First-principles data

Compound; System; Functional; Remark; Result
corundum (Al2O3); Ru_i, ground-state configuration in each charge state; hybrid DFT (HSE06); not checked against measurements; "trace of the relaxation volume tensor for q = +2, EF at the VBM 15.5 Å^3; relaxation volume in charge state +2 with the Fermi level at the conduction band minimum 31.9 Å^3; strain derivative of the defect formation energy, dE_f/dε, for biaxial tension in the (001) plane, q = +2, EF at the VBM -129 meV/%; formation energy change per unit tensile strain under [100] uniaxial stress, q = +2, EF at the valence band maximum -45 meV/%"
Si(100)-(2×1), with one H on each dimer atom; "etch step (*Si)2SiH2 + H(g) → (*Si)SiH3 + *Si• (H• breaking the Si-Si back bond; once the site has reacted with 1 H2), 1.18 nm² cell"; r2SCAN+rVV10; -; reaction ZPE change, ΔZPE_rxn (product minus separated reactants) 0.19 eV